hafnia (HfO2) (Pca21), Sc atom occupying a Hf lattice site, charge 0, spin 1/2, about C1 symmetry, nucleus: O with 1 Sc at 2.16 Å and 2 Hf at 2.24 to 2.25 Å, with the most spin by r2SCAN on HSE06 geometries (remark: a lower, rearranged state exists; the electron may be partly the host's own) → e²qQ/h for ¹⁷O -11.9 MHz, Voronoi spin population of the atom 0.715 electrons